CaLa2N in P-3m1 by r2SCAN+rVV10 => log moment slope with log volume 0.42, hydrostatic bulk modulus 38.5 GPa